1. 4H-SiC (P63mc), vanadium (V, which isn't a vacancy) on Si's site next to interstitial H, 4H polytype, charge 0, spin 1, on the quasi-cubic site of Si, about Cs symmetry, nucleus: V with 1 H at 1.74 Å and 5 C at 1.97 to 2.54 Å, part of the defect and with the most spin: r²SCAN on HSE06 geometries (remark: not checked against measurements) eQV_zz/h (⁵¹V) -5.53 MHz